Simulation summary

crystal  space group  case  functional  result
NiF3  R-3  -  r²SCAN+U  magnetic moment per atom 0.25 μ_B/atom
BaNiSn3  I4mm  -  phonons alone in r²SCAN, at 300 K  electron λ_mfp (300 K, r2SCAN) 10.6 nm
NbSeBr  R3m  -  r²SCAN+D4  DOS effective mass of electrons mde 2.56 m_0; minimum energy separation to the next conduction band for states near the CBM 0.53 eV; electron effective mass in the lightest direction 0.62 m_0; heaviest principal electron mass 0.90 m_0; energy of the next band above the CBM at the same k-point, relative to the CBM 0.90 eV; m*_DOS,h 1.16 m_0
MgCoGe2  Pbam  no spin  r²SCAN  volumetric mass density 6.36 g cm⁻³; E_coh per atom 3.61 eV atom⁻¹; D(EF) 0.331 per eV per atom